Within TASK on r2SCAN+rVV10 geometries, a shorted capacitor of polar (Pca21) ZrO2 (111) between Ru(0001) electrodes (6 cation planes thick, hcp Ru strained to fit the film, abrupt single-domain model, polarization counted from cubic fluorite, with 1/2 O added for each outermost cation at its top interface, polarized away from the top interface) (remark: the same calculation in HSE06 missed its lab check) is found to have an electron barrier (interface that the polarization points away from) of 2.52 eV, an electron barrier (interface that the polarization points toward) of 2.25 eV, a hole barrier (interface that the polarization points away from) of 2.56 eV and a hole barrier (interface that the polarization points toward) of 2.83 eV.